Computed values

formula; system; theory; result
third transition state in the aqueous cleavage of the Si-Sb bond of SiH2(OH)-SbH2 (a cluster model of antimony-doped silicon) by F⁻ with NH4⁺; "3 further explicit waters, etchant at 1 mol/L, its parts already together, associative path; at this point: H transfer"; B3LYP-D4/C-PCM; "Si-Sb distance (bond to the leaving group) 4.294 Å; magnitude of the imaginary frequency 1252 cm-1"
intermediate in the aqueous oxidation of the Si-Sb bond of SiH2(OH)-SbH2 (a cluster model of antimony-doped silicon) by H2O2 with HCl; "3 further explicit waters, etchant at 1 mol/L, its parts already together, multistep oxidation; at this point: adduct"; B3LYP-D4/C-PCM; Si-Sb distance (bond to the leaving group) 2.609 Å